Computed values

Q: What does DFT-r2SCAN give for ScCu5Zn7 (Imm2)?
A: The mean Bader basin volume (Sc) is 11.8 Å³, the mean Bader basin volume (Cu) is 13.2 Å³ and the mean Bader basin volume (Zn) is 14.2 Å³.

Q: What does r2SCAN+U give for Na2CoCl6 (sodium cobalt chloride) (P2_1/c, #14)?
A: The mean Bader basin volume (Na) is 9.6 Å³, the mean Bader basin volume (Co) is 8.5 Å³ and the mean Bader basin volume (Cl) is 28.8 Å³.

Q: What does DFT-r2SCAN give for Zr4Ni2In5 intermetallic (P2/m, #10)?
A: The mean Bader basin volume (Zr) is 15.9 Å³, the mean Bader basin volume (Ni) is 17.0 Å³ and the mean Bader basin volume (In) is 25.2 Å³.

Task: estimate the DFT-r2SCAN result for LaScZn17 intermetallic (R3m, #160).
Answer: mean Bader basin volume (La) 21.6 Å³, mean Bader basin volume (Sc) 13.3 Å³ and mean Bader basin volume (Zn) 15.4 Å³

Q: What does r2SCAN+U give for NaCrW2O8 (sodium chromium tungsten oxide) (P2/c, #13)?
A: The mean Bader basin volume (Na) is 8.1 Å³, the mean Bader basin volume (Cr) is 7.7 Å³, the mean Bader basin volume (W) is 8.9 Å³ and the mean Bader basin volume (O) is 13.2 Å³.

Q: What does r2SCAN+rVV10 give for KRh2Se4 (potassium rhodium selenide) (P2/m, #10)?
A: The mean Bader basin volume (K) is 22.9 Å³, the mean Bader basin volume (Rh) is 15.3 Å³ and the mean Bader basin volume (Se) is 29.0 Å³.

Q: What does DFT-r2SCAN give for Cu2Au6Al intermetallic (C2/m, #12)?
A: The mean Bader basin volume (Cu) is 11.4 Å³, the mean Bader basin volume (Au) is 19.0 Å³ and the mean Bader basin volume (Al) is 6.5 Å³.

Task: estimate the DFT-r2SCAN result for CaPd3Si2 (calcium palladium silicide) (C2/m, #12).
Answer: mean Bader basin volume (Ca) 13.0 Å³, mean Bader basin volume (Pd) 19.3 Å³ and mean Bader basin volume (Si) 15.0 Å³

Q: What does DFT-r2SCAN give for Na3RhH4 (sodium rhodium hydride) (Cmcm, #63)?
A: The mean Bader basin volume (Na) is 10.0 Å³, the mean Bader basin volume (Rh) is 28.4 Å³ and the mean Bader basin volume (H) is 12.0 Å³.

Q: What does DFT-r2SCAN give for Sr4CaTa3O12 (Im-3m)?
A: The mean Bader basin volume (Sr) is 17.2 Å³, the mean Bader basin volume (Ca) is 9.8 Å³, the mean Bader basin volume (Ta) is 9.2 Å³ and the mean Bader basin volume (O) is 14.0 Å³.

Q: What does DFT-r2SCAN give for Ti3Sn (Pmmn)?
A: The mean Bader basin volume (Ti) is 14.7 Å³ and the mean Bader basin volume (Sn) is 28.1 Å³.

Task: estimate the r2SCAN+rVV10 result for Ca5Sb3 (calcium antimonide) (P6_3/mcm, #193).
Answer: mean Bader basin volume (Ca) 16.7 Å³ and mean Bader basin volume (Sb) 51.9 Å³

Q: What does DFT-r2SCAN give for La11Mg9Ag4 intermetallic (Cmmm, #65)?
A: The mean Bader basin volume (La) is 30.4 Å³, the mean Bader basin volume (Mg) is 26.3 Å³ and the mean Bader basin volume (Ag) is 35.8 Å³.

Q: What does DFT-r2SCAN give for Y2Pt7Al12 (P-6)?
A: The mean Bader basin volume (Y) is 15.8 Å³, the mean Bader basin volume (Pt) is 34.0 Å³ and the mean Bader basin volume (Al) is 6.7 Å³.

Task: estimate the r2SCAN+rVV10 result for cubic dipotassium hexabromoplatinate (Fm-3m, #225).
Answer: mean Bader basin volume (K) 22.4 Å³, mean Bader basin volume (Pt) 15.9 Å³ and mean Bader basin volume (Br) 34.5 Å³

Q: What does DFT-r2SCAN give for TlAgRuF6 (C2)?
A: The mean Bader basin volume (Tl) is 31.3 Å³, the mean Bader basin volume (Ag) is 21.5 Å³, the mean Bader basin volume (Ru) is 10.7 Å³ and the mean Bader basin volume (F) is 15.6 Å³.

Q: What does r2SCAN+U give for MgVO2 (magnesium vanadium oxide) (Fd-3m, #227)?
A: The mean Bader basin volume (Mg) is 4.4 Å³, the mean Bader basin volume (V) is 9.5 Å³ and the mean Bader basin volume (O) is 12.4 Å³.

Task: estimate the r2SCAN+rVV10 result for NH4Be(NH3)F3·NH3 (P212121).
Answer: mean Bader basin volume (Be) 1.3 Å³, mean Bader basin volume (N) 17.8 Å³, mean Bader basin volume (H) 3.1 Å³ and mean Bader basin volume (F) 16.4 Å³

Q: What does DFT-r2SCAN give for EuPO4 (europium orthophosphate) (P2_1/c, #14)?
A: The mean Bader basin volume (Eu) is 14.6 Å³, the mean Bader basin volume (P) is 2.7 Å³ and the mean Bader basin volume (O) is 13.5 Å³.

Q: What does r2SCAN+rVV10 give for α-dilanthanum trisulfide?
A: The mean Bader basin volume (La) is 20.7 Å³ and the mean Bader basin volume (S) is 27.9 Å³.

Task: estimate the r2SCAN+rVV10 result for BaHf4Se8 (barium hafnium selenide) (R-3m, #166).
Answer: mean Bader basin volume (Ba) 29.7 Å³, mean Bader basin volume (Hf) 13.5 Å³ and mean Bader basin volume (Se) 34.4 Å³

Task: estimate the DFT-r2SCAN result for Rb3Sr3IrO8 (rubidium strontium iridium oxide) (R-3m, #166).
Answer: mean Bader basin volume (Rb) 25.0 Å³, mean Bader basin volume (Sr) 17.9 Å³, mean Bader basin volume (Ir) 10.6 Å³ and mean Bader basin volume (O) 16.4 Å³

Q: What does r2SCAN+rVV10 give for HgOsO4 (mercury osmium oxide) (C2/c, #15)?
A: The mean Bader basin volume (Hg) is 29.3 Å³, the mean Bader basin volume (Os) is 11.8 Å³ and the mean Bader basin volume (O) is 16.8 Å³.

Task: estimate the DFT-r2SCAN result for LiLa2Pt4Ge3 (lithium lanthanum platinum germanide) (P-4m2, #115).
Answer: mean Bader basin volume (Li) 3.2 Å³, mean Bader basin volume (La) 21.2 Å³, mean Bader basin volume (Pt) 24.6 Å³ and mean Bader basin volume (Ge) 15.9 Å³